| Compound | System | Functional | Remark | Result |
|---|---|---|---|---|
| the reaction Rh(EtCp)(chd)* → Rh(chd)* + (EtCp)* on Rh(211) precovered with 7.9 O per nm² | 1.78 nm² cell, chd: 1,3-cyclohexadiene | harmonic transition-state theory on rev-vdW-DF2 | this method missed its lab check on clean surfaces' barriers; the layer rearranges into a higher form than its reference, and a lower one may exist; an adsorbate's ring lies on the surface, and has nearly left its metal; a lower path may have been missed; may be too fast, as any rise to the separated fragments isn't counted | log10 of the forward rate constant in s⁻¹ (200 °C) 7.0; log10 of the forward rate constant in s⁻¹ (300 °C) 8.1; log10 of the forward rate constant in s⁻¹ (400 °C) 8.9 |
| the reaction O2* → 2 O* on Ru(0001) precovered with 5.9 Cl per nm² | 1.02 nm² cell | harmonic transition-state theory on r²SCAN+rVV10//rev-vdW-DF2 | the same calculation in rev-vdW-DF2 missed its lab check on clean surfaces' barriers | log10 of the forward rate constant in s⁻¹ (200 °C) 12.3; log10 of the forward rate constant in s⁻¹ (300 °C) 12.5; log10 of the forward rate constant in s⁻¹ (400 °C) 12.6; log10 of the backward rate constant in s⁻¹ (300 °C, per site at unit coverages) -18.3 |
| reaction MoH2Cp2* → MoHCp2* + H* on Mo(321) precovered with 10.8 NH per nm² | 1.67 nm² cell | harmonic transition-state theory on r²SCAN+rVV10//rev-vdW-DF2 | the same calculation in rev-vdW-DF2 missed its lab check on clean surfaces' barriers; a pose with a barely broken bond is lower; an adsorbed state may be short-lived; no saddle, as the path falls straight to the products; may be too fast, as any rise to the separated fragments isn't counted | log10 of the forward rate constant in s⁻¹ (200 °C) 13.0; log10 of the forward rate constant in s⁻¹ (300 °C) 13.1; log10 of the forward rate constant in s⁻¹ (400 °C) 13.1 |
| reaction Ir(C2H4)2(acac)* → Ir(C2H4)2* + acac* on Ir(211) precovered with 7.7 CO per nm² | 1.82 nm² cell, acac: acetylacetonate | harmonic transition-state theory on rev-vdW-DF2 | this method missed its lab check on clean surfaces' barriers; the barrier may be too high, as the path starts above the reactants' lowest state; DFT didn't follow the whole path; may be too fast, as any rise to the separated fragments isn't counted | log10 of the forward rate constant in s⁻¹ (200 °C) 8.8; log10 of the forward rate constant in s⁻¹ (300 °C) 9.5; log10 of the forward rate constant in s⁻¹ (400 °C) 10.1; log10 of the reaction probability per collision from the gas (300 °C, if the layer doesn't block it) -3.2 |
| reaction AlH3(N(CH3)3)* → AlH2(N(CH3)3)* + H* on Al-terminated RuAl(100) precovered with 1.9 dmbd per nm² | 1.61 nm² cell, dmbd: 2,3-dimethylbutadiene | harmonic transition-state theory on RPBE//rev-vdW-DF2 | may be too fast, as any rise to the separated fragments isn't counted | log10 of the forward rate constant in s⁻¹ (200 °C) 1.6; log10 of the forward rate constant in s⁻¹ (300 °C) 3.7; log10 of the forward rate constant in s⁻¹ (400 °C) 5.1; log10 of the reaction probability per collision from the gas (300 °C, if the layer doesn't block it) -7.0 |